First-principles data

Task: estimate the r²SCAN+rVV10 result for K3Ce2InS6 in #12.
Answer: electron effective mass 0.94 electron masses

Task: estimate the HSE06 result for KFe(CO)3(CN)3 in #148.
Answer: theoretical band gap 5.91 eV